In4Al3P4Bi3 (R3m) by DFT-PBEsol -> E_form -0.07 eV/atom
ordered In0.125Al0.875As0.625Sb0.375 (R3m) by DFT-r2SCAN -> E_form -0.43 eV/atom
FrAgHgS2 (I-4m2) by PBEsol+SOC (remark: doubtful: it includes the strain energy of another functional's geometry) -> E_form -0.46 eV/atom
Nb4V2C3 (P31m) by mBEEF -> E_form -0.48 eV/atom
TiCoSi (P-62m) by DFT (LDA) (remark: doubtful: it includes the strain energy of another functional's geometry) -> E_form -0.88 eV/atom
NaICl2 (R-3m) by RPA@r2SCAN -> E_form -1.00 eV/atom
PdAl2Se4 (I-42m) by PET-OMAD-S (machine-learned potential) -> E_form -0.53 eV/atom
Y2Co2Ga (Immm) by DFT-HSE06 -> E_form -0.14 eV/atom
Au5In (R32) by DFT-HSE06 -> E_form -0.10 eV/atom
ZrCuAuZn (F-43m) by SCAN (remark: doubtful: it includes the strain energy of another functional's geometry) -> E_form -0.47 eV/atom
strontium hexafluorotitanate (Fm-3m) by WC -> E_form -3.64 eV/atom
W4CuAl3 (P3m1) by r2SCAN+SOC -> E_form 0.19 eV/atom
Ag2Cu (I4/mcm) by AM05 -> E_form 0.12 eV/atom
SrAgBi (I41md) by DFT-PBEsol -> E_form -0.54 eV/atom
CuAuAl2S4 (I-4) by DFT-PBEsol -> E_form -0.72 eV/atom
Ti2RuPtGa2 (P-6m2) by DFT-r2SCAN -> E_form -0.72 eV/atom
In2Ga3BP6 (Pmm2) by r2SCAN+D4 (remark: doubtful: it includes the strain energy of another functional's geometry) -> E_form -0.29 eV/atom
Mg2Zn4Se3Te3 (P3m1) by DFT-PBEsol -> E_form -0.66 eV/atom
Al2NP (P-4m2) by DFT-r2SCAN -> E_form -0.87 eV/atom
Cd2SPo (I-42d) by DFT (LDA) -> E_form -0.36 eV/atom
Cd7S3SeTe3 (R3m) by r2SCAN+D4 (remark: doubtful: it includes the strain energy of another functional's geometry) -> E_form -0.66 eV/atom
AsSCl (P63mc) by GAM (remark: doubtful: it includes the strain energy of another functional's geometry) -> E_form -0.23 eV/atom
VMo3 (P4/mmm) by DFT-HSE06 -> E_form -0.11 eV/atom
Si3Ge2Sn (Imm2) by DFT (LDA) -> E_form 0.08 eV/atom